DFT results

compound, symmetry, functional, mixing energy relative to LaInSe2 and LaAlSe2 in the Pmc21 structure [meV atom⁻¹]
La2AlInSe4, Pm, PBEsol, 6.603